{"formula": "SrAl2H8", "sg": "C2/m", "xc": "r2SCAN", "effective hole mass parallel to b [m_0]": 0.82, "hole effective mass at 22° from [10−1] [m_0]": 1.1, "hole effective mass at 28° from [101] [m_0]": 1.7}
{"formula": "CaAc2CoO6", "sg": "P2_1/c", "xc": "r2SCAN+U", "ΔE to next VB (same spin) [eV]": 0.00}